Within BEEF-vdW, a neutral O interstitial defect (O(i)) in CoFe3Ta2 in R-3m (24-atom simulation cell, with respect to the elemental phases) (remark: doubtful: it includes the strain energy of another functional's geometry) is found to have a ΔEf of -1.07 eV.
Bi substituting for Si in WSi in P4/nmm (1 in 16) was studied in vdW-DF-C09, where its electronic density of states near the Fermi level (within about 0.4 eV) equals 0.300 states/eV per atom.
A neutral Bi-site vacancy (V(Bi)) (site 3 of 3) in Bi3Sc2SbTe9 in P1 (30-atom simulation cell, with respect to the elemental phases) was studied in HSE06+D3(BJ) (remark: doubtful: it includes the strain energy of another functional's geometry), where its ΔEf equals 3.26 eV.
WSi3C4 in Cm was studied in r2SCAN meta-GGA, where its a-axis lattice constant equals 10.59 Å, its unit-cell edge length b equals 3.060 Å, its c lattice constant equals 5.522 Å, its ρ equals 5.933 g/cm3, its mean distance to the closest neighbouring atom equals 1.892 Å and its β angle of the conventional unit cell equals 98.68 deg.
GaPd2Ba in P6_3/mmc was studied in r2SCAN meta-GGA, where its cell volume per atom equals 23.7 Å3/atom.
Se substituting for Te in KMgTlSiTe4 in I222 (1 in 16) was studied in DFT (PBEsol), where its substitution energy E_sub equals -0.53 eV.
Within HSE06 hybrid DFT, the (100) facet of Pt4Ru5 in I4/mmm (film 8.1 angstroms in thickness) is found to have an electronic density of states near the Fermi level (within about 0.2 eV) of 0.772 states/eV per atom.
Within DFT (PBEsol), Zn substituting for B in SrB2PtO6 in R-3 (1 in 8) is found to have a net spin magnetisation per cell of 1 μ_B and a maximum local spin moment of 0.145 μ_B.
Within HSE06 hybrid DFT, a Zr atom occupying a Nb lattice site (Zr(Nb)) (site 3 of 3) in Nb7BaO9 in P4/mmm (1/14 substitution) is found to have a substitution energy E_sub of -0.80 eV.
Within HSE06 hybrid DFT, a Na atom occupying a K lattice site (Na(K)) in TiKF2Cl2 in P4/mmm (1/4 substitution) is found to have an electronic density of states near the Fermi level (within about 0.4 eV) of 0.000 states/eV per atom, a net spin magnetisation per cell of 4 μ_B and a maximum local spin moment of 0.777 μ_B.
Within HSE06 hybrid DFT, Li substituting for Ti (site 1 of 2) in BaTiO3 in C2221 (1 in 6) (remark: doubtful: it includes the strain energy of another functional's geometry) is found to have a substitution energy E_sub of 11.56 eV.
A neutral native Na interstitial (Na(i)) in AlNaP2S6 in Fdd2 (40-atom simulation cell, with respect to the elemental phases) was studied in DFT-LDA (remark: doubtful: it includes the strain energy of another functional's geometry), where its ΔEf equals -0.58 eV.
Within SOGGA, MgSb2 in Cmce (remark: doubtful: it includes the strain energy of another functional's geometry) is found to have a formation energy from the elements of -0.09 eV/atom.
Within HSEsol, the (110) facet of Pt2YCa in Fm-3m (film 4.9 angstroms in thickness) is found to have a vacuum work function of 2.85 eV.
A Rb-for-K substitution in rhombohedral perovskite KNbO<sub>3</sub> (1 in 7) was studied in DFT (PBEsol) (remark: doubtful: the cell isn't fully relaxed), where its substitution energy E_sub equals 0.36 eV.
TaHfSe2Te2 in P2/m was studied in rMGGAC, where its electronic density of states near the Fermi level (within about 0.2 eV) equals 0.406 states/eV per atom.